DFT results

[DFT-PBEsol] orthorhombic HfZrO4(010) surface (Pmmn), 7.2 Å film (remark: doubtful: it includes the strain energy of another functional's geometry): surface energy σ = 1.11 J/m²
[DFT-PBEsol] Te-I(0001) surface, 8.0 Å film: surface energy σ = 0.75 J/m²
[PET-MAD-S 1.6 (machine-learned potential)] trigonal In2AlP2Sb(11-20) surface (P-3m1), 3.8 Å film: surface energy σ = 0.41 J/m²
[EAM (force field)] rhombohedral W2Mo5(0001) surface (R-3m), 6.3 Å film: surface energy σ = 2.73 J/m²